Calculations on the F-43m GaAs host with oxygen incorporated at 1.56% of the arsenic lattice positions (3.4×10²⁰ cm⁻³) (periodic doping, neutral charge state, lattice vectors held at pristine r2SCAN values, -43m symmetry at the dopant) with DFT (r2SCAN) (remark: not checked against measurements) yield a mean nearest-neighbour distance of oxygen of 2.166 Å, a displacement Δr of O relative to the host lattice site of 0.00 Å and an average distance from the original host atom to its nearest neighbors before substitution of 2.454 Å.